Calculated properties

formula, symmetry, functional, directionally averaged hole effective mass (harmonic mean) [m0]
RbNaPH, P3m1, rMGGAC, 1.326
InAl₄As₄Sb, #160, LAK, 0.280